DFT results

HSE06 hybrid DFT gives Cs8In4SeCl19 (I4/mmm) a largest spin moment on one atom of 0.643 μB.
rVV10 gives Sr₂YSbO₆ (R-3, #148) a mean electron effective mass of 0.40 m_e.
rev-vdW-DF2+SOC predicts that a (100) slab of Ta₄Cr intermetallic (I4/m, #87) (film 3.6 angstroms in thickness) has a work function of 4.2 eV.
SevenNet-l3i5 (machine-learned potential) predicts that Mo on the Fe site (MoFe) in FeAuZn intermetallic (P4/nmm, #129) (on 1 of 8 sublattice sites) (remark: doubtful: it relaxed to a cell whose proportions differ from the given one's by over 8%) has a substitution energy of 0.3 eV.
r2SCAN meta-GGA predicts that the (11-20) surface of BaSrPtSi (R3m) (6.4 Å film) has a work function of 2.6 eV.
r2SCAN meta-GGA gives a neutral Pd vacancy (VPd) in Ca₄PdAg intermetallic (P4/mmm, #123) (24-atom supercell, elemental reference states) a formation energy of 2.0 eV.
HSE03 gives CaFeO₂Cl (100) (C2/m, #12) (film 18.7 angstroms in thickness) (remark: not the ground state; doubtful: this k-mesh is coarse for a metal) an ionization energy of 6.7 eV.
vdW-DF3-opt1 predicts that Sb on the Sn site (SbSn) (site 1 of 2) in ordered Sn₀.₂₅Si₀.₂₅Ge₀.₅ (Pmc2₁, #26) (on 1 of 8 sublattice sites) (remark: doubtful: it includes the strain energy of another functional's geometry) has a substitution energy of 0.5 eV.
r2SCAN+SOC gives SnSi₄Ge₄C (Cm, #8) a calculated band gap of 0.0 eV.
SevenNet-0 (machine-learned potential) gives HfSnGe₂O₈ (Cmmm, #65) a bulk modulus of 199 GPa.
DFT (PBEsol) gives Ti₆C₃N₂ (C2/m, #12) a volume of 11 Å³/atom.
PET-OMat-S (machine-learned potential) predicts that Ir substituting for W in WAs2 (C2/m) (1 in 12) has a substitution energy of 0.6 eV.
vdW-DF-C09 predicts that Br on the I site (BrI) in a sheet of calcium manganese iodide (Ca₂MnI₆) (on 1 of 24 sublattice sites) has an electron affinity of 4.2 eV.
rVV10 gives Te2AsPS (C2/m) (remark: doubtful) a hole mass (harmonic mean over directions) of 0.273 m_e.
EAM (force field) predicts that TiTaCo₆ intermetallic (Pmm2, #25) (remark: doubtful: it relaxed to a cell whose proportions differ from the given one's by over 8%) has a volume of 12 Å³/atom.
r2SCAN+rVV10 gives ordered Ba₀.₅Sr₀.₅PbO₂ (Cmmm, #65) a volume of 18 Å³/atom.
r2SCAN meta-GGA gives O on the N site (ON) (site 3 of 6) in Ta₅W₂CN₆ (P3m1, #156) (4.17% O doping) a density of states within about 0.4 eV of the Fermi level of 0.286 states/eV per atom.
DFT-LDA predicts that the (101) surface of ZnAl2Se4 (I-42m) (14.6 Å film) (remark: doubtful: it includes the strain energy of another functional's geometry) has a surface energy of 0.7 J/m2.
optB88-vdW gives Mg on the Ga site (MgGa) (next to 1 As and 3 P) in In₄Ga₂P₃As₃ (Pm, #6) (on 1 of 4 sublattice sites) (remark: doubtful: it includes the strain energy of another functional's geometry) a substitution energy of -0.2 eV.
DFT (PBEsol) gives HfRhPtIn intermetallic (I-4m2, #119) a formation energy of -0.8 eV/atom.
r2SCAN meta-GGA predicts that Pd substituting for Ni in Co2NiAg (P4/mmm) (1 in 8) has a substitution energy of -0.2 eV.
r2SCAN+rVV10 gives Au on the Co site (AuCo) in Ni2In-type MnCoGe (on 1 of 12 sublattice sites) (remark: doubtful) a net spin moment of the cell of 51.55 μB.
HSE12s gives titanium sulfide (Ti₅S₄) (I4/m, #87) a density of states within about 0.4 eV of the Fermi level of 0.542 states/eV per atom.
SCAN+rVV10 predicts that Ru substituting for Fe in Ac2FeN3 (Immm) (1 in 6) has a net spin moment of the cell of 1.999 μB and a largest spin moment on one atom of 2.537 μB.